Computed values

Pd2CuAl3 [No. 123], (110)-oriented surface, 8.6 Å slab
functional: PET-MAD-S 1.6 (machine-learned potential)
surface energy: 1.18 J/m^2

TiWB2 [No. 26], B(i)⁰ center, calculated in a cell of 32 atoms
functional: r2SCAN+SOC
density of states within about 0.4 eV of the Fermi energy: 0.217 states/eV per atom

tetragonal scheelite BiVO4 [I41/a], Mn substituting for V, 1 in 4
functional: r2SCAN meta-GGA
ΔE_sub: 3.83 eV

Pt4Cu3 [R3], neutral Pt vacancy (site 2 of 2), 28-atom cell
functional: r2SCAN+D3(BJ)
density of states within about 0.4 eV of the Fermi energy: 0.759 states/eV per atom

LuAlTa2O8 [P2]
functional: OFR2
harmonic mean of the directional hole effective masses: 1.636 m₀

Ta2VFe [P4/mmm], Zn substituting for Fe, 1 in 8
functional: PBEsol+DMFT
maximum PM-phase persistent d-shell moment: 0.412 Bohr magnetons
max. d-shell μ_inst: 1.842 Bohr magnetons

SnGeBi2Se5 [No. 8], (010)-oriented surface, 11.6 Å slab
functional: DFT (PBEsol)
ionization potential: 4.58 eV

NbWMo2C2 [No. 4]
functional: r2SCAN meta-GGA
density of states within about 0.4 eV of the Fermi energy: 0.475 states/eV per atom